{"compound": "Fe₅Co₄ (100) surface", "space_group": "I4/mmm", "system": "8.4-Å-thick slab", "method": "r2SCAN", "mean density of states in a window of roughly ±0.2 eV centred on EF [states/eV per atom]": 0.589, "spin polarization around the Fermi energy [%]": -58.58, "largest on-site spin moment [μB]": 3.213}
{"compound": "ScAu₅ (10-10) surface", "space_group": "P-62m", "system": "8.6-Å-thick slab", "method": "PBEsol", "mean density of states in a window of roughly ±0.2 eV centred on EF [states/eV per atom]": 0.367}
{"compound": "LaScC (010) surface", "space_group": "Pmmn", "system": "18.3-Å-thick slab", "method": "r2SCAN+SOC", "mean density of states in a window of roughly ±0.2 eV centred on EF [states/eV per atom]": 0.777}
{"compound": "HfNbPd", "space_group": "P4/nmm", "system": "(100) surface, 5.1 Å film", "method": "HSE06", "mean density of states in a window of roughly ±0.2 eV centred on EF [states/eV per atom]": 0.794}
{"compound": "Y₆In₃O₂ (101) surface", "space_group": "I4/mmm", "system": "9.1-Å-thick slab", "method": "PBEsol", "mean density of states in a window of roughly ±0.2 eV centred on EF [states/eV per atom]": 0.831}
{"compound": "Pt₂CuGa (100) surface", "space_group": "I4/mmm", "system": "6.0-Å-thick slab", "method": "r2SCAN", "mean density of states in a window of roughly ±0.2 eV centred on EF [states/eV per atom]": 0.366}
{"compound": "Hf₆In₂N (0001) surface", "space_group": "P-3m1", "system": "20.4-Å-thick slab", "method": "LDA", "mean density of states in a window of roughly ±0.2 eV centred on EF [states/eV per atom]": 1.150}
{"compound": "Hf₃Cu (110) surface", "space_group": "P4/mmm", "system": "11.0-Å-thick slab", "method": "WC", "mean density of states in a window of roughly ±0.2 eV centred on EF [states/eV per atom]": 1.240}
{"compound": "AgSn₂Se₃", "space_group": "Immm", "method": "r2SCAN", "mean density of states in a window of roughly ±0.2 eV centred on EF [states/eV per atom]": 0.336}
{"compound": "VTa₂NbC₄ (11-20) surface", "space_group": "R3m", "system": "7.7-Å-thick slab", "method": "HSE06", "mean density of states in a window of roughly ±0.2 eV centred on EF [states/eV per atom]": 0.251}
{"compound": "Sc₄Pd₂AuGa", "space_group": "R-3m", "method": "r2SCAN+SOC", "mean density of states in a window of roughly ±0.2 eV centred on EF [states/eV per atom]": 0.594}
{"compound": "Mg₆Ir₂Rh (10-10) surface", "space_group": "P-3m1", "system": "7.8-Å-thick slab", "method": "PBEsol", "mean density of states in a window of roughly ±0.2 eV centred on EF [states/eV per atom]": 0.419}
{"compound": "SrAu₂Ag₂ (100) surface", "space_group": "I4/mmm", "system": "4.1-Å-thick slab", "method": "PBEsol", "remark": "doubtful", "mean density of states in a window of roughly ±0.2 eV centred on EF [states/eV per atom]": 0.267}
{"compound": "MgTaRh₂ (100) surface", "space_group": "I4/mmm", "system": "8.4-Å-thick slab", "method": "r2SCAN", "mean density of states in a window of roughly ±0.2 eV centred on EF [states/eV per atom]": 0.780}
{"compound": "Ca2Mg4Zn", "space_group": "R-3m", "system": "(0001) surface, 7.4 Å film", "method": "vdW-DF2", "remark": "doubtful", "mean density of states in a window of roughly ±0.2 eV centred on EF [states/eV per atom]": 0.630}
{"compound": "GaAl₂C (10-10) surface", "space_group": "P6₃/mmc", "system": "13.2-Å-thick slab", "method": "r2SCAN", "mean density of states in a window of roughly ±0.2 eV centred on EF [states/eV per atom]": 0.159}
{"compound": "CoPdNi₄ (11-20) surface", "space_group": "P3m1", "system": "3.8-Å-thick slab", "method": "HSE06", "remark": "doubtful: the run may have ended in a false, metastable or unconverged electronic or spin state", "mean density of states in a window of roughly ±0.2 eV centred on EF [states/eV per atom]": 0.311, "spin polarization around the Fermi energy [%]": -19.35, "largest on-site spin moment [μB]": 2.274}
{"compound": "Ag3Te", "space_group": "P63/mmc", "system": "(0001) surface, 7.1 Å film", "method": "PBEsol", "mean density of states in a window of roughly ±0.2 eV centred on EF [states/eV per atom]": 0.397}
{"compound": "NiCu₂", "space_group": "P-3m1", "method": "WC", "mean density of states in a window of roughly ±0.2 eV centred on EF [states/eV per atom]": 0.593, "mean Fermi velocity ⟨vF⟩ [10⁵ m/s]": 4.770}
{"compound": "Au2AgZn", "system": "(110) film, about 10 Å thick", "method": "r2SCAN", "remark": "doubtful", "mean density of states in a window of roughly ±0.2 eV centred on EF [states/eV per atom]": 0.215}
{"compound": "Hf3RuPd2", "space_group": "P4/mmm", "system": "(110) surface, 9.0 Å film", "method": "HSE06", "mean density of states in a window of roughly ±0.2 eV centred on EF [states/eV per atom]": 0.489}
{"compound": "LaYGa2Al2", "space_group": "P-3m1", "system": "(11-20) surface, 8.6 Å film", "method": "r2SCAN", "mean density of states in a window of roughly ±0.2 eV centred on EF [states/eV per atom]": 0.521}
{"compound": "HfPdNi", "space_group": "I4mm", "method": "v2-sregTM", "mean density of states in a window of roughly ±0.2 eV centred on EF [states/eV per atom]": 0.705, "mean Fermi velocity ⟨vF⟩ [10⁵ m/s]": 3.536}
{"compound": "WAl", "system": "(001)-oriented film, thickness ≈ 12 Å, indexed as {100} in the underlying cubic cell, Si substituted for the outermost Al", "method": "r2SCAN", "mean density of states in a window of roughly ±0.2 eV centred on EF [states/eV per atom]": 0.384}